DFT results

Compound, Space group, Case, Functional, Remark, Energy of substitution [eV]
tetragonal Zn₂CuPt₉, P4/mmm, "Li_Zn, site fraction 1/8", r²SCAN, -, -0.3
2H-TaS₂, -, "Ge_S, site fraction 1/16", vdW-DF2, doubtful: it includes the strain energy of another functional's geometry, 3.4
Ba2Au4Ga3Sb, C222, "K substituting for Ba, 1 in 6", r²SCAN, -, 1.4
rhombohedral NiCoMo₂Si₂, R3m, "Sb_Si (4-fold site), site fraction 1/8", PBEsol, -, 1.0